Computed values

Within DFT (r2SCAN), PrMo2Si2C [P4/mmm, #123] (biaxially strained by -2.25% in the (001) plane) is found to have a reflectance at 589 nm of 51.38 %, a real part of the complex refractive index at 589 nm of 3.193, an absorption index k at 589 nm of 2.947, a real part of the complex refractive index at 193 nm of 1.926 and an absorption index k at 193 nm of 2.407.
Within DFT (r2SCAN), Hf2NbB4 [Immm, #71] is found to have a reflectance at 589 nm of 53.16 %, a real part of the complex refractive index at 589 nm of 3.407, a real part of the complex refractive index at 193 nm of 2.106 and an absorption index k at 193 nm of 2.055.
TiRuIr2Si5 [P3m1, #156] (at the lattice parameters of TiRuNi2Si5) was studied in DFT (r2SCAN), where its reflectance at 589 nm equals 45.94 %, its real part of the complex refractive index at 589 nm equals 2.431, its absorption index k at 589 nm equals 2.493, its real part of the complex refractive index at 193 nm equals 2.665 and its absorption index k at 193 nm equals 2.017.
InAlPAs [I41md, #109] was studied in DFT (PBEsol), where its reflectance at 589 nm equals 51.65 %, its real part of the complex refractive index at 589 nm equals 4.828, its absorption index k at 589 nm equals 2.446, its real part of the complex refractive index at 193 nm equals 1.003 and its absorption index k at 193 nm equals 2.635.
Ba2SbAsO6 [Cm, #8] was studied in TASK, where its reflectance at 589 nm equals 16.59 %, its real part of the complex refractive index at 589 nm equals 2.312, its absorption index k at 589 nm equals 0.343, its real part of the complex refractive index at 193 nm equals 1.970 and its absorption index k at 193 nm equals 0.431.
Within DFT (r2SCAN), MoCo2CuAl4 [R-3m] is found to have a reflectance at 589 nm of 45.38 %, a real part of the complex refractive index at 589 nm of 2.561, an absorption index k at 589 nm of 2.465, a real part of the complex refractive index at 193 nm of 2.440 and an absorption index k at 193 nm of 2.213.
BaW2O6 [P-31m, #162] was studied in MS2, where its reflectance at 589 nm equals 5.843 %, its real part of the complex refractive index at 589 nm equals 1.637, its absorption index k at 589 nm equals 0.018, its real part of the complex refractive index at 193 nm equals 1.666 and its absorption index k at 193 nm equals 0.752.
Within AM05, La2PdAs2 [P63/mmc] (at 0.5 GPa) is found to have a reflectance at 589 nm of 40.29 %, a real part of the complex refractive index at 589 nm of 3.553, an absorption index k at 589 nm of 1.753, a real part of the complex refractive index at 193 nm of 1.589 and an absorption index k at 193 nm of 2.241.